zinc-blende CdSe in F-43m (at 4.5 GPa) was studied in DFT (PBE), where its theoretical band gap equals 0.7 eV. In experiments on CdSe (zincblende, F-43m) at ambient pressure, the band gap is 1.67 eV.
Mg$_{3}$SbAs in C2/m was studied in DFT (LDA), where its mean electron effective mass equals 0.24 electron masses.
AgIr$_{3}$ in Pm-3m was studied in DFT (PBEsol), where its density of states within about 0.4 eV of the Fermi level equals 1.485 states/eV per atom, its shear modulus (Hill average) equals 117.6 GPa, its Young's modulus (Hill average) equals 312.0 GPa, its highest zone-centre vibration of the computed cell equals 216.6 cm⁻¹, its energy of mixing from Ir and Ag in the Fm-3m structure equals 475.1 meV/atom and its Poisson's ratio (Hill average) equals 0.327.
Within DFT (LDA), Al2PSb in P-4m2 (+1.5% uniaxial strain along [001]) is found to have a mean electron effective mass of 0.26 electron masses.